Computed values

* oxygen interstitial defect in a-In-Zn-O, In/Zn = 1/1, at a site where it rests at charge 0 as a peroxide ion, with O bonded to Zn at 2.04 Å, In at 2.19 Å, In at 2.21 Å, and O bonded to Zn at 2.16 Å, In at 2.23 Å: HSE06 (relaxed in HSE06) (remark: a learned potential made the glass; not checked against measurements, and a related check on crystals missed; the RPA puts such levels lower in energy; one site in one model) (2-/0) charge transition level below the CBM 0.62 eV
* O_i in a-In-Ga-Zn-O (In:Ga:Zn = 5:1:6), average over sites: HSE06 (remark: a learned potential made the glass; not checked against measurements, and a related check on crystals missed; the RPA puts such levels lower in energy) (2-/0) charge transition level below the CBM 0.69 eV
* an O vacancy in amorphous In-Ga-Zn oxide (In:Ga:Zn = 2:1:2), mean over samples: HISS (remark: a learned potential made the glass; not checked against measurements) trap depth below E_C of the (+2/0) level, with the energetically preferred site taken for each charge -0.01 eV
* interstitial molecular O2 in amorphous indium zinc oxide (In:Zn = 2:1), mean over sites next to voids: HSE06 (remark: a learned potential made the glass; not checked against measurements, and a related check on crystals missed) (2-/0) charge transition level below the CBM 0.45 eV, (-/0) charge transition level below the CBM 0.63 eV, (2-/-) charge transition level below the CBM 0.26 eV